DFT results

Within rev-vdW-DF2, SiH2Cl2 adsorbed on Si-terminated MnP-type RhSi(011) (axes b < a < c) precovered with 4.4 PF3 per nm² (1.58 nm² cell) is found to have a r(Cl–Si) within the adsorbate of 2.06 Å and a max. Si-H bond length (adsorbate) of 1.49 Å.
Within LC-ωPBE-D3(BJ)/SMD//B3LYP-D4, H₃O⁺-mediated Ga–N bond hydrolysis in GaF₂(H₂O)–NHGa(OH)₂(H₂O) (GaN cluster model) in aqueous solution (3 more waters included explicitly, 1 mol dm⁻³ etchant, proceeds by hydrolysis) (remark: this method missed its lab check; the change with temperature is unreliable; the metal has fewer neighbors than in many solids, so may react far more easily than its film; the metal may hold too few waters; ωB97M-V's barriers on metals are below measured ones; forms with a further bridge, which can be much lower, were left out) is found to have a log10(k_Eyring/s⁻¹) per bond at 80 °C with 1 mol/L etchant of 1.3 and a log10(k_Eyring/s⁻¹) per bond at 160 °C with 1 mol/L etchant of 1.5.
Within r²SCAN + T-matrix and Boltzmann transport, K on Ga's site in β-Ga2O3 (C2/m) (octahedral Ga site, charge -2, no free-carrier scattering, averaged over directions) (remark: this method missed its lab check on dopants that give free carriers; the defect's scattering is probably a little low) is found to have a κL at room temperature with 1 × 10¹⁷ defects/cm³ of 18.7 W m-1 K-1, a lattice thermal conductivity κL (300 K, 1e18 defects/cm³) of 18.7 W m-1 K-1, a 300 K lattice thermal conductivity at a defect density of 1E19 cm-3 of 18.0 W m-1 K-1, a κL at room temperature with 1 × 10²⁰ defects/cm³ of 14.4 W m-1 K-1 and a κph (T = 300 K, n_def = 1 × 10²¹ cm⁻³) of 7.43 W m-1 K-1.
Within rev-vdW-DF2, the reaction Hf(NH2)(Cp)* → HfCp(NH)* + H* on Hf/N-terminated HfN(100) (remark: this method missed its lab check; the barrier may be too low, as DFT didn't follow the whole path) is found to have a barrier height from the adsorbed reactant to the transition state of 0.72 eV.